crystal & case & method & remark & intensity-weighted mean harmonic frequency [1/cm] & harmonic frequency ω of the deuterated analog (D for H) [1/cm] \\
\hline
amorphous HfO2 with 6.7 OH per nm² & band of the bend of OH bonded to two Hf (mixed with the rock of CH3 bonded to Si; the lower in wavenumber of 2 such; 2 modes per cell) at the reacting site after the step O-H* + SiMe3(NMe2) → O-SiMe3* + HNMe2, 1.2 nm² cell & r²SCAN+rVV10 & such values missed their lab check in r2SCAN+rVV10; one small patch, and a learned potential made the glass; the product may have lower forms & 769 & 592 \\